With r²SCAN+rVV10, we obtain for 5-ML WSe2 with AbA/BcB/AbA/BaB/AbA interlayer registry (site letters run upward through the stack, cations lowercase and anions uppercase) an interlayer gap d between layers 1 and 2 from the bottom, measured between facing atomic planes of 3.279 angstrom, an interlayer gap d between layers 2 and 3 from the bottom, measured between facing atomic planes of 3.273 angstrom, an interlayer gap d between layers 3 and 4 from the bottom, measured between facing atomic planes of 3.260 angstrom and an interlayer gap d between layers 4 and 5 from the bottom, measured between facing atomic planes of 3.267 angstrom. Calculations on C6* chain formation from the C6* ring on rhodium (111) (chain-C6: a chain of bare carbon atoms, ring-C6: a ring of bare carbon atoms) with r²SCAN+rVV10//rev-vdW-DF2 (remark: not checked against measurements; the slab's lower magnetic state isn't used) yield a surface reaction energy ΔE, each adsorbate in its own cell of -0.38 eV.